When SnGe3RuP4 (space group P1, No. 1) is calculated with LDA (remark: doubtful: it includes the strain energy of another functional's geometry), the energy of mixing from Ge4RuP4 and Sn4RuP4 in the P1 structure is 32.17 meV/atom.
When Sn2Ge2RuP4 (space group P1) is calculated with LAK (remark: doubtful: it includes the strain energy of another functional's geometry), the energy of mixing from Ge4RuP4 and Sn4RuP4 in the P1 structure is 44.36 meV/atom.